DFT results

* CCCC/Rh(111): rev-vdW-DF2 shortest bond from adsorbate C to surface Rh 2.01 Å, longest C-C bond length within the adsorbate 1.37 Å